Computed values

MACE-MPA-0 (machine-learned potential) gives Cu3In2Ge (P6/mmm) a lowest optical phonon at the zone centre (negative if imaginary) of 43.06 cm⁻¹.